crystal  space group  system  theory  density of states within about 0.4 eV of the Fermi level [states/eV per atom]
Pb$_{2}$Pd$_{2}$SSe  Pc, no. 7  periodic 2/2 multilayer  HSE  0.197